First-principles data

crystal & symmetry & system & theory & remark & result \\
\hline
OsAl & Pm-3m & vacancy-assisted Ga migration, substitutional on the Al site, paired with V_Al & PBEsol on r²SCAN geometries & not checked against measurements; in the lowest pair an atom of Os has filled the Al vacancy and left its own site empty & solute–vacancy binding energy (positive = attractive) 0.18 eV \\
Zn at the coincidence interface of Mo(110) with Si-terminated 3C-SiC(111) & - & one solute atom per 0.84 nm², matched at 6:5 surface cells, rotated by 19.5°, SiC strained by 2.3% and 0.2% & RPBE & the same calculation in r2SCAN missed its lab check; an idealized interface, with no sites tried inside the SiC & change in Griffith work of interfacial separation per solute atom (Rice-Wang, negative if embrittling), solute on the molybdenum fracture surface -1.24 eV \\